Computed values

rev-vdW-DF2 predicts that an ordered monolayer of the alcohol C4H10O (R-OH → RO* + ½ H2, R = butyl) on bare Al(111) surface (surface density 3.63 molecules per nm², 1 in each cell) (remark: not checked against measurements) has a substrate workfunction (WF) before SAM deposition of 4.25 eV.
BEEF-vdW on rev-vdW-DF2 geometries predicts that an ordered monolayer of the sulfonic acid C18H38O3S (R-SO3H → RSO3* + ½ H2, R = octadecyl) on bare Pt(111) surface (surface density 5 molecules per nm², 1 in each cell) (remark: not checked against measurements) has a substrate workfunction (WF) before SAM deposition of 5.92 eV.
r2SCAN+rVV10 on rev-vdW-DF2 geometries predicts that an ordered monolayer of the thiol C12H26S (R-SH → RS* + ½ H2, R = dodecyl) on bare Cu(110) surface (surface density 5.58 molecules per nm², 1 in each cell) (remark: not checked against measurements) has a substrate workfunction (WF) before SAM deposition of 4.55 eV.
optB88-vdW on rev-vdW-DF2 geometries gives an ordered monolayer of the thiol C11H24OS (R-SH → RS* + ½ H2, R = 11-hydroxyundecyl) on bare Rh(111) surface (surface density 4.6 molecules per nm², 2 in each cell) (remark: not checked against measurements; noisy by about 0.05 eV) a substrate workfunction (WF) before SAM deposition of 5.47 eV.
r2SCAN+rVV10 on rev-vdW-DF2 geometries gives an ordered monolayer of the carboxylic acid C13H23F3O2 (R-COOH → RCOO* + ½ H2, R = 12,12,12-trifluorododecyl) on bare Ta(110) (3.72 molecules per nm², 2 per cell) (remark: not checked against measurements) a substrate workfunction (WF) before SAM deposition of 5.01 eV.
optB88-vdW on rev-vdW-DF2 geometries predicts that an ordered monolayer of the sulfonic acid C4H10O3S (R-SO3H → RSO3* + ½ H2, R = butyl) on bare Ag(111) surface (surface density 3.47 molecules per nm², 1 in each cell) (remark: not checked against measurements; noisy by about 0.05 eV) has a substrate workfunction (WF) before SAM deposition of 4.82 eV.
optB88-vdW on rev-vdW-DF2 geometries predicts that an ordered monolayer of the carboxylic acid C11H5F17O2 (R-COOH → RCOO* + ½ H2, R = 1H,1H,2H,2H-perfluorodecyl) on bare Co(0001) surface (surface density 2.72 molecules per nm², 1 in each cell) (remark: not checked against measurements; noisy by about 0.05 eV) has a substrate workfunction (WF) before SAM deposition of 5.23 eV.
rev-vdW-DF2 gives an ordered monolayer of the amine C4H11N (R-NH2 → RNH2*, R = butyl) on bare θ-TaN(0001), ending in Ta (surface density 3.84 molecules per nm², 2 in each cell) (remark: not checked against measurements) a substrate workfunction (WF) before SAM deposition of 5.26 eV.
optB88-vdW on rev-vdW-DF2 geometries predicts that an ordered monolayer of the alcohol C8H18O (R-OH → RO* + ½ H2, R = octyl) on bare Mo(110) (4.09 molecules per nm², 2 per cell) (remark: not checked against measurements; noisy by about 0.05 eV) has a substrate workfunction (WF) before SAM deposition of 4.85 eV.
optB88-vdW on rev-vdW-DF2 geometries predicts that an ordered monolayer of the alkyne C10H18 (R-C≡CH → RCC* + ½ H2, R = octyl) on bare Ni(111) surface (surface density 3.85 molecules per nm², 1 in each cell) (remark: not checked against measurements; noisy by about 0.05 eV) has a substrate workfunction (WF) before SAM deposition of 5.39 eV.
BEEF-vdW on rev-vdW-DF2 geometries gives an ordered monolayer of the carboxylic acid C9H18O2 (R-COOH → RCOO* + ½ H2, R = octyl) on bare WC(0001), ending in W (3.9 molecules per nm², 2 per cell) (remark: not checked against measurements) a substrate workfunction (WF) before SAM deposition of 5.11 eV.
rev-vdW-DF2 gives an ordered monolayer of the carboxylic acid C13H26O2 (R-COOH → RCOO* + ½ H2, R = dodecyl) on bare Nb(110) surface (surface density 3.72 molecules per nm², 2 in each cell) (remark: not checked against measurements) a substrate workfunction (WF) before SAM deposition of 4.68 eV.
rev-vdW-DF2 gives an ordered monolayer of the thiol C11H24OS (R-SH → RS* + ½ H2, R = 11-hydroxyundecyl) on bare Au(111) (5.49 molecules per nm², 2 per cell) (remark: not checked against measurements; without the herringbone reconstruction) a substrate workfunction (WF) before SAM deposition of 5.47 eV.
optB88-vdW on rev-vdW-DF2 geometries predicts that an ordered monolayer of the alkyne C10H18 (R-C≡CH → RCC* + ½ H2, R = octyl) on clean RuAl(110) surface (surface density 5.32 molecules per nm², 2 in each cell) (remark: not checked against measurements; r2SCAN+rVV10's magnetism here may be an artefact; noisy by about 0.05 eV) has a substrate workfunction (WF) before SAM deposition of 4.91 eV.
r2SCAN+rVV10 on rev-vdW-DF2 geometries gives an ordered monolayer of the carboxylic acid C13H26O2 (R-COOH → RCOO* + ½ H2, R = dodecyl) on bare Ti(0001) (4.49 molecules per nm², 1 per cell) (remark: not checked against measurements; r2SCAN+rVV10's magnetism here may be an artefact) a substrate workfunction (WF) before SAM deposition of 4.62 eV.
optB88-vdW on rev-vdW-DF2 geometries gives an ordered monolayer of the thiol C18H38S (R-SH → RS* + ½ H2, R = octadecyl) on clean ZrN(100) surface (surface density 4.77 molecules per nm², 1 in each cell) (remark: not checked against measurements; noisy by about 0.05 eV) a substrate workfunction (WF) before SAM deposition of 2.71 eV.
optB88-vdW on rev-vdW-DF2 geometries gives an ordered monolayer of the thiol C18H38S (R-SH → RS* + ½ H2, R = octadecyl) on bare W(110) surface (surface density 4.72 molecules per nm², 1 in each cell) (remark: not checked against measurements; noisy by about 0.05 eV) a substrate workfunction (WF) before SAM deposition of 5.07 eV.
optB88-vdW on rev-vdW-DF2 geometries gives an ordered monolayer of the alcohol C8H18O (R-OH → RO* + ½ H2, R = octyl) on bare TiN(100) (3.2 molecules per nm², 2 per cell) (remark: not checked against measurements; noisy by about 0.05 eV) a substrate workfunction (WF) before SAM deposition of 3.19 eV.
BEEF-vdW on rev-vdW-DF2 geometries predicts that an ordered monolayer of the phosphonic acid C12H24F3O3P (R-PO(OH)2 → RPO3H* + ½ H2, R = 12,12,12-trifluorododecyl) on bare Ir(111) (4.49 molecules per nm², 2 per cell) (remark: not checked against measurements) has a substrate workfunction (WF) before SAM deposition of 5.72 eV.